Calculations on monoclinic BaCaAgAuBi2 (C2/m) with PBEsol yield a formation energy of -0.69 eV per atom. With LDA, we obtain for Bi4Se3O4 (Amm2) (-1.2% biaxial strain in the (010) plane) a calculated band gap of 0.39 eV. With PBEsol, we obtain for rhombohedral NaTiFeBiO6 (R3) a density of states within about 0.4 eV of the Fermi level of 0.298 states/eV per atom, a spin polarisation near the Fermi level of -95.27 % and a largest spin moment on one atom of 1.563 μB. Calculations on orthorhombic Ta2SiGe (Amm2) with PBEsol yield a lowest optical phonon at the zone centre (negative if imaginary) of 108.7 cm⁻¹. With r2SCAN, we obtain for monoclinic Ag3C3N3TeS2 (Cm) a hole mass (harmonic mean over directions) of 0.651 m_e, a highest zone-centre vibration of the computed cell of 2202 cm⁻¹ and an energy of mixing from AgCNS and AgCNTe in the R3m structure of 2.433 meV/atom. Calculations on monoclinic Sr2GeO4 (P2_1/m) with MACE-MPA-0 (machine-learned potential) yield a formation energy of -2.61 eV per atom. Calculations on hexagonal CrAl2 (P6/mmm) with PBEsol (remark: without LO-TO splitting) yield a highest zone-center phonon frequency of 447 cm⁻¹. With PET-OMAD-S (machine-learned potential), we obtain for monoclinic Sc2Zn3Al (Cm) a shear modulus (Hill average) of 44.17 GPa, a Young's modulus (Hill average) of 111.8 GPa, a Poisson's ratio (Hill average) of 0.266, a longitudinal speed of sound in a polycrystal of 5.227 km/s, a transverse speed of sound in a polycrystal of 2.951 km/s and an elastic Debye temperature of 379.5 K.